First-principles data

- PtNiGe2 (space group P2_1/m), +1% biaxial strain in the (001) plane: SCAN DOS within ~0.2 eV of EF 0.328 states/eV per atom
- FeCoPt (space group C2/m): DFT (LDA) DOS within ~0.2 eV of EF 1.102 states/eV per atom, near-EF spin polarization -45.54 %, maximum local spin moment 2.660 Bohr magnetons
- HfZrTi2N4 (space group C2/m): DFT (r2SCAN) DOS within ~0.2 eV of EF 0.388 states/eV per atom
- Ti2VC3 (space group Immm), +1% biaxial strain in the (100) plane: DFT (LDA) DOS within ~0.2 eV of EF 0.334 states/eV per atom
- Mg6Zn2CN (space group P4/mmm), +0.8% biaxial strain in the (100) plane: PBE+D3 DOS within ~0.2 eV of EF 0.330 states/eV per atom
- ZrGeSi (space group F222): DFT (LDA) DOS within ~0.2 eV of EF 0.344 states/eV per atom
- TaGe2 (space group P6222): DFT (r2SCAN) DOS within ~0.2 eV of EF 0.341 states/eV per atom
- Pd3Ni5 (space group Pm), +1.2% biaxial strain in the (001) plane: AM05 DOS within ~0.2 eV of EF 2.001 states/eV per atom, near-EF spin polarization -80.58 %, maximum local spin moment 0.762 Bohr magnetons